With PBEsol on HSE06 geometries, we obtain for a Ga monovacancy next to a Sc substitutional on Ga (V_Ga–Sc_Ga) in GaN (charge -1, spin 1, about Cs symmetry, nucleus: Ga with 4 N at 1.88 to 1.97 Å, 3.85 Å from the atom with the most spin) (remark: the isotropic part lacks core polarization) an isotropic ⁶⁹Ga hyperfine coupling a of -11.9 MHz and an axial ⁶⁹Ga hyperfine coupling b (A∥ = a + 2b) of 0.18 MHz.